F6 K1 Li1 Np1 (No. 163) / r2SCAN shifted to the HSE06 gap / long-wavelength refractive index 1.44 / optical permittivity ε_opt 2.07 / n at 589 nm 1.45 / long-wavelength refractive-index anisotropy 0.026 / birefringence (λ = 589 nm) 0.027 / V_d 77
gillespite-type CaCrSi4O10 / r2SCAN+U shifted to the HSE06 gap / direct absorption edge (α = 1 μm⁻¹) 5.01 eV / computed onset–gap separation (E_onset − E_gap) 0.56 eV / direct absorption edge (α = 10 μm⁻¹) 5.95 eV / direct contribution to the absorption coefficient at 589 nm 0.00 per μm / ideal PCE at 0.5 μm absorber thickness (direct transitions only) 0.0 %
PtAu2Sb6 (P-31m) / r2SCAN+rVV10 / bulk modulus B 90 GPa
S2 Se1 Si1 Tl2 (No. 2) / r2SCAN+rVV10 / volume per atom 26.7 Å^3/atom
Ag3 Al4 Sn1 Sr2 (No. 115) / r2SCAN / position of the reflectivity dip 480 nm / dip reflectance 52 %
S6 Sm2 Tb1 Tl3 (No. 12) / r2SCAN+rVV10 (remark: 4f levels left out) / energy above hull (E_hull) 1 meV atom⁻¹ / ρ_calc 6.60 g/cm³ / formation energy per atom including spin-orbit coupling -1.680 eV/atom
As1 B1 Ni3 (No. 12) / r2SCAN / ħω_p (intraband, unscreened) 3.53 eV / lowest unscreened intraband plasma energy over electric-field directions 3.10 eV / lowest plasmon frequency 20.52 eV / plasmonic figure of merit −ε′/ε″ at 633 nm 0.08 / solar absorptance α_s (opaque) 41 % / visible transmittance T_vis at a film thickness of 10 nm 24 %
Br2 Nb2 S1 Se1 (No. 44) / r2SCAN / electron effective mass 1.60 m0
Se4 Tl5 U1 (No. 12) / r2SCAN+rVV10 / formation energy from the elements -0.73 eV/atom
HfZrCTe (R3m) / r2SCAN / density of electronic states at ε_F 0.16 per eV per atom
Ba1 O6 Ru1 Sr2 (No. 14), 99Ru Mössbauer spectrum / r2SCAN / Ru IS vs. Ru metal 0.30 mm/s / e²qQ for Ru -0.90 mm/s / electric field gradient V_zz at Ru -11.7 ×10²¹ V/m² / Ru-site field-gradient asymmetry parameter 0.16
Bi1 Mg3 Rh3 (No. 166) / r2SCAN / modulus of rigidity (G) 48.9 GPa / modulus of elasticity in tension 128 GPa / Poisson's ratio (μ) 0.31 / ρ_calc 7.92 g/cm³ / modulus of hydrostatic compression 110 GPa / A^U 0.32
Ba1 Ca6 Mg6 (No. 71) / r2SCAN / ⟨V_Bader⟩(Ba) 37.7 Å³ / ⟨V_Bader⟩(Ca) 21.1 Å³ / ⟨V_Bader⟩(Mg) 46.8 Å³
Ga1 Se2 (No. 2) / r2SCAN+rVV10 / formation energy from the elements -0.47 eV/atom
O1 Zn1 (No. 62) / HSE06 / computed minimum direct band gap 2.58 eV / computed E_g (with SOC) 2.56 eV [observed: O1 Zn1 (hexagonal, P63mc): band gap = 3.3 eV; O1 Zn1 (phase not stated): band gap = 3.4 eV (intrinsic, undoped)]
B1 Fe1 O4 Pb1 (No. 62) / r2SCAN + SOC / magnetic anisotropy energy density 0.48 MJ/m³ / magnetocrystalline anisotropy (MCA) 0.26 meV per magnetic atom
K2GaAlF6 (R-3) / r2SCAN / electron effective mass 1.40 m0
Co1 La1 Mg2 (No. 63) / r2SCAN / average spin moment per Co atom including induced moments 1.28 μB
Rb4AmF10 (C2/m) / r2SCAN / valence-band effective DOS at 300 K 1.5e+21 cm⁻³ / energy offset ΔE to the next same-spin valence band 0.48 eV / splitting between the highest spin-up and highest spin-down valence states 0.60 eV
Eu3 O7 Os1 (No. 63) / r2SCAN / avg. Bader charge (Eu) 2.05 e / avg. Bader charge (Os) 2.42 e / avg. Bader charge (O) -1.22 e
β-BaP2O6 / r2SCAN shifted to the HSE06 gap / long-wavelength refractive index 1.63 / optical permittivity ε_opt 2.66 / n at 589 nm 1.64 / long-wavelength refractive-index anisotropy 0.033 / birefringence (λ = 589 nm) 0.035 / V_d 79 [observed: BaP2O6 (amorphous): refractive index = 1.585 (at 589.3 nm, melt-quenched glass, nominal batch composition)]
Ag2 Rb1 Ta1 Te4 (No. 40) / r2SCAN+rVV10 / avg. Bader charge (Rb) 0.84 e / avg. Bader charge (Ag) 0.03 e / avg. Bader charge (Ta) 1.41 e / avg. Bader charge (Te) -0.58 e
Cu1 In1 S1 Te1 (No. 9) / HSE06 / computed band gap E_g 1.09 eV
Li6Pd2O7 (P-1) / r2SCAN + SOC / magnitude of the valence-band spin splitting 0.00 meV / linear-in-k valence-band spin-splitting parameter 0.00 eV Å / spin-splitting energy ΔE (CB) 0.00 meV / conduction-band spin-splitting coefficient α 0.00 eV Å